First-principles data

We ran r²SCAN+rVV10 on Hg2PoTe (space group #55) and found that its elastic shear modulus is 8 GPa and its modulus of elasticity in tension is 21 GPa.

We ran r²SCAN+rVV10 on YAuF6 (space group #12) and found that its E_f is -2.85 eV per atom.

We ran HSE06 on LiLaY2TiO7 (space group P21) and found that its computed band gap E_g is 4.87 eV.

We ran AMSET (on r²SCAN's bands) on In3Te4Br (space group C2) (light: sun, lifetime: 1, gap: HSE06, bands: semilocal) and found that its electron drift mobility in the PV cell is 132.8 cm² V⁻¹ s⁻¹ and its μ_p in the cell is 17.7 cm² V⁻¹ s⁻¹.

We ran r²SCAN on CaNi3Se4 (space group C2/m) and found that its E_f is -0.68 eV per atom.

We ran r²SCAN on Ba2TiVO6 (space group I41/amd) and found that its computed E_g (direct) is 0.39 eV and its computed band-gap energy (incl. SOC) is 0.36 eV.

When Zr5NbC5 (space group #12) is calculated with PBEsol, the logarithmic average phonon frequency ω_log is 35.4 meV, the London penetration depth λ_L in the clean limit is 68 nm, the superconducting coherence length in the clean limit is 2390 nm and the λ × mean-squared phonon energy is 789 meV².

We ran r²SCAN+rVV10 on niobium trisulphide (NbS3) (space group #11) and found that its crystallographic density D_x is 4.15 g/cm³, its cohesive energy is 4.94 eV per atom and its density of states at the Fermi level is 0.261 per eV per atom. As measured, NbS3 (distorted ZrSe3 type, P-1) has a density of 4.143 g/cm³.

When Na9Tl3NiCo7W6O32 (space group #8) is calculated with r²SCAN+U, the largest local moment is 2.44 μ_B, the μ_0M is 0.00 T and the energy of the lowest non-ferromagnetic order relative to the ferromagnetic state is -69 meV per magnetic atom.

We ran r²SCAN on MoNi4P (space group #129) and found that its atomic volume is 11.7 Å3/atom.

When Li2Cr3Si3 (space group #193) is calculated with r²SCAN, the atomic volume is 12.9 Å3/atom.

We ran r²SCAN+U on Sr3Cu2Tc3O10 (space group #2) and found that its crystallographic density D_x is 6.36 g/cm³ and its energy relative to the most stable decomposition products is 44 meV atom⁻¹.

When BiInNbTe5 (space group #186) is calculated with r²SCAN+rVV10 (remark: the magnetic order is undecided), the magnetic moment is 0.12 μB per atom.

When a (110)-oriented surface of ZrReN2 (space group #62) is calculated with PBEsol, the E_surf is 1.69 J/m^2.

We ran r²SCAN on LaYH4 (space group P4/mmm) and found that its E_f is -0.76 eV per atom.

When Nb2SiO5 (space group P-1) is calculated with r²SCAN, the E_f is -2.68 eV per atom.